Computed values

Compound	Space group	Case	Functional	Mean density of states in a window of roughly ±0.4 eV centred on EF [states/eV per atom]
VNi2Si3	P-4m2	Nb substituting for V, 1 in 4	optB88-vdW	0.592
TiTaCo2Al4	Pmm2	Nb substituting for Ta, 1 in 4	AM05	0.549